Computed values

* Y2CoS2Te2O14 [P-1, No. 2], lutetium replacing yttrium, site fraction 1/4: PBEsol+DMFT largest lasting moment of a d shell in the paramagnet 2.862 μB, largest instantaneous moment of a d shell 2.889 μB
* Ti2TaSi6 (titanium tantalum silicide) [C222, No. 21]: PBEsol+DMFT largest lasting moment of a d shell in the paramagnet 0.098 μB, largest instantaneous moment of a d shell 1.631 μB
* LaPdGeN [P4/nmm]: PBEsol+DMFT largest lasting moment of a d shell in the paramagnet 0.013 μB, largest instantaneous moment of a d shell 0.737 μB
* Ti2Cr2C3N [R-3m], neutral Ti vacancy, 32-atom cell: PBEsol+DMFT largest lasting moment of a d shell in the paramagnet 0.697 μB, largest instantaneous moment of a d shell 2.022 μB
* Sc2TiO5 (scandium titanium oxide) [Cmc2_1, No. 36], manganese replacing scandium (site 1 of 2), site fraction 1/12: PBEsol+DMFT largest lasting moment of a d shell in the paramagnet 3.878 μB, largest instantaneous moment of a d shell 3.960 μB
* MnSn2O2Cl2 [C2/m, No. 12], atomically thin sheet, 2L: PBEsol+DMFT (remark: not the ground state) largest lasting moment of a d shell in the paramagnet 4.835 μB, largest instantaneous moment of a d shell 4.852 μB
* pyrite-type ruthenium dioxide, platinum replacing ruthenium, site fraction 1/8: PBEsol+DMFT largest lasting moment of a d shell in the paramagnet 0.985 μB, largest instantaneous moment of a d shell 1.912 μB
* Sn2NiF6 (tin nickel fluoride) [P-3, No. 147], atomically thin sheet, 1 ML: PBEsol+DMFT largest lasting moment of a d shell in the paramagnet 1.931 μB, largest instantaneous moment of a d shell 1.949 μB
* β-bismuth tantalate, nickel replacing tantalum (site 1 of 2), site fraction 1/4: PBEsol+DMFT largest lasting moment of a d shell in the paramagnet 0.106 μB, largest instantaneous moment of a d shell 1.210 μB
* NiSn4 [P4/nbm]: PBEsol+DMFT largest lasting moment of a d shell in the paramagnet 0.039 μB, largest instantaneous moment of a d shell 0.956 μB
* Sr2CoO2Br2 [I4/mmm, No. 139]: PBEsol+DMFT largest lasting moment of a d shell in the paramagnet 2.865 μB, largest instantaneous moment of a d shell 2.894 μB
* NaBaCoH6 (sodium barium cobalt hydride) [F-43m, No. 216]: PBEsol+DMFT largest lasting moment of a d shell in the paramagnet 0.019 μB, largest instantaneous moment of a d shell 1.187 μB
* Mg4NiO5 (magnesium nickel oxide) [C2/m, No. 12], (100) facet, thickness t = 12.8 Å: PBEsol+DMFT largest lasting moment of a d shell in the paramagnet 1.888 μB, largest instantaneous moment of a d shell 1.917 μB
* La2Mn2Rh3B4 [Fmmm]: PBEsol+DMFT largest lasting moment of a d shell in the paramagnet 1.772 μB, largest instantaneous moment of a d shell 2.456 μB
* Ru-Co-Ni-Al compound Ru3Co3Ni2Al4 [P2/m, No. 10], palladium replacing cobalt (8-fold site), 16.7% Pd-doped: PBEsol+DMFT largest lasting moment of a d shell in the paramagnet 0.525 μB, largest instantaneous moment of a d shell 1.482 μB
* Mn-Zn-Ga compound Mn5ZnGa4 [P4/mmm, No. 123]: PBEsol+DMFT largest lasting moment of a d shell in the paramagnet 2.637 μB, largest instantaneous moment of a d shell 3.011 μB
* ZrNb3Ti2Ge4 [Amm2]: PBEsol+DMFT largest lasting moment of a d shell in the paramagnet 0.081 μB, largest instantaneous moment of a d shell 1.735 μB, mass enhancement of the quasiparticles 1.109
* MnZnGa2 [P4/mmm]: PBEsol+DMFT largest lasting moment of a d shell in the paramagnet 2.836 μB, largest instantaneous moment of a d shell 3.135 μB
* Cs2PdAuO4 (cesium palladium gold oxide) [Amm2, No. 38], (010) facet, thickness t = 7.8 Å: PBEsol+DMFT largest lasting moment of a d shell in the paramagnet 0.947 μB, largest instantaneous moment of a d shell 1.272 μB
* V-Mn-Fe-Ga compound VMnFeGa [F-43m, No. 216], (110) facet, thickness t = 4.0 Å: PBEsol+DMFT largest lasting moment of a d shell in the paramagnet 3.254 μB, largest instantaneous moment of a d shell 3.478 μB
* Rh-Ag-Sn compound Rh2AgSn4 [R-3m, No. 166]: PBEsol+DMFT largest lasting moment of a d shell in the paramagnet 0.012 μB, largest instantaneous moment of a d shell 1.109 μB, mass enhancement of the quasiparticles 1.034
* Mo-Co-Ga compound MoCoGa [I4mm, No. 107]: PBEsol+DMFT largest lasting moment of a d shell in the paramagnet 0.306 μB, largest instantaneous moment of a d shell 1.752 μB
* Cu2C3S3 [P-1, No. 2], iridium replacing copper (site 1 of 3), site fraction 1/8: PBEsol+DMFT largest lasting moment of a d shell in the paramagnet 0.015 μB, largest instantaneous moment of a d shell 0.404 μB
* Mg2NiAg [Fm-3m]: PBEsol+DMFT largest lasting moment of a d shell in the paramagnet 0.066 μB, largest instantaneous moment of a d shell 0.854 μB, mass enhancement of the quasiparticles 1.171